Simulation summary

[LDA] SnZrNb2S8 (P3m1), neutral antisite sulfur on the tin sublattice, supercell size: 48 atoms, reference: pure elements (remark: doubtful: it includes the strain energy of another functional's geometry): defect formation enthalpy ΔH_f = 1.86 eV
[HSE12s] Pd4AuZn5 (P4/mmm), (110) surface, 8.1 Å film: computed bandgap energy = 0.00 eV
[PET-OMat-S (machine-learned potential)] MgAgCl3 (P-31m), (10-10) face, 11.4-Å-thick slab: E_surf = 0.16 J m-2
[r2SCAN] Sr3Mn2FeO9 (P3m1), scandium-for-strontium substitution (site 2 of 3), 1 of 9 replaced: near-Fermi-level density of states (DOS, window half-width ≈ 0.4 eV) = 0.147 states/eV per atom, total spin moment per cell = 13 μB, largest local magnetic moment (spin contribution) = 3.410 μB
[HSE06] AuCu4 (Immm), neutral copper vacancy defect (next to 4 Au and 8 Cu), 35-atom supercell: near-Fermi-level density of states (DOS, window half-width ≈ 0.4 eV) = 0.229 states/eV per atom
[PBEsol] YAlSi, (110)-cut slab, ~7 Å thick, indexed on the ordered crystal's axes: near-Fermi-level density of states (DOS, window half-width ≈ 0.2 eV) = 0.453 states/eV per atom
[r2SCAN] ordered AlAs0.4Sb0.6 (R3m), (11-20) face, 4.2-Å-thick slab: E_surf = 0.54 J m-2
[PBEsol] CuAsSe (Pnma), neutral selenium vacancy defect, supercell size: 24 atoms, reference: pure elements: defect formation enthalpy ΔH_f = 2.13 eV
[r2SCAN] ZrPdIn2, (001) film, about 10 Å thick (on the ordered crystal's own axes): near-Fermi-level density of states (DOS, window half-width ≈ 0.2 eV) = 0.595 states/eV per atom
[r2SCAN] HfRhAl (Pnma), (010) face, 8.5-Å-thick slab: work function = 4.48 eV
[MACE-MPA-0 (machine-learned potential)] Mg2RhIn3 (Pmma), neutral N interstitial, 24-atom cell, from the pure elements: defect formation enthalpy ΔH_f = 1.13 eV
[r2SCAN] Zr6Ga2Al (P-62m), (10-10) face, 6.5-Å-thick slab: E_surf = 1.96 J m-2
[r2SCAN] HfZr12Zn3 (P4/mmm), neutral antisite hafnium on the zirconium sublattice (site 1 of 5), 32-atom supercell: average nearest-neighbor outward relaxation at the defect site = -0.011 Å, maximum host-atom displacement = 0.024 Å
[r2SCAN] BaYB12 (P4/mmm), oxygen-for-boron substitution (site 1 of 3), 1 of 24 replaced: ΔE_sub = -0.45 eV
[r2SCAN+SOC] ordered Sn0.6Ge0.4 (Cm), antimony-for-germanium substitution (next to 3 Ge and 1 Sn), 1 of 12 replaced: near-Fermi-level density of states (DOS, window half-width ≈ 0.4 eV) = 0.129 states/eV per atom
[LDA] Pb3Ga3Ge2SbO14 (P321), neutral gallium vacancy defect, 46-atom supercell: total spin moment per cell = 1 μB, largest local magnetic moment (spin contribution) = 0.203 μB
[r2SCAN] ScTi5N6 (C2/m), S substituting for N (site 2 of 2), 1 in 24: unit-cell edge length a = 5.274 Å, lattice parameter b = 9.129 Å, lattice parameter c = 5.280 Å, average nearest-neighbor distance at the 6-coordinate dopant site = 2.355 Å, change in cell volume per atom = 2.526 %
[r2SCAN] TiNbPdZn (P4mm), neutral antisite titanium on the palladium sublattice, supercell size: 32 atoms, reference: pure elements: defect formation enthalpy ΔH_f = 1.53 eV
[HISS] protactinium tetrachloride (I41/amd), (001) face, 11.2-Å-thick slab: magnetic moment = 0.20 Bohr magnetons per atom
[r2SCAN+D3(BJ)] Hf2ZrSe6 (C2/m): reciprocal of the direction-averaged inverse hole effective mass = 0.549 m_0
[r2SCAN] LiZrRhPb (F-43m): computed minimum direct band gap = 1.955 eV
[r2SCAN] MnFe4Ni5 (P4/m), (110) face, 15.6-Å-thick slab: work function = 4.16 eV
[r2SCAN+rVV10] VCr2Mn3 (P4/mmm): near-Fermi-level density of states (DOS, window half-width ≈ 0.2 eV) = 1.189 states/eV per atom
[HSE12s] Na2Li2NpO5 (Cm), (010) surface, 9.0 Å film: EA = 1.67 eV